At the r2SCAN+rVV10 with HSE06 band edges level, the point defect As_Sb in Al2Sb6Sr5 [Pnma, no. 62] (8d (0.17, 0.56, 0.17), at the defect's most favourable chemical potentials) (remark: Its formation energy is below zero at every Fermi level, so either the crystal takes up this defect in bulk, or a competing phase that would limit it isn't listed) shows a midgap formation energy of -0.13 eV.
At the r2SCAN with HSE06 band edges level, the point defect P_Si in monoclinic Ba2MgO7Si2 (under the most favorable growth conditions for the defect) shows a midgap formation energy of -0.04 eV.